gas-phase reaction AlMe3(CO) → AlMe3 + CO by CCSD(T)//PBE0-D3(BJ) → DH_298 (bond dissociation enthalpy) 26.6 kJ mol⁻¹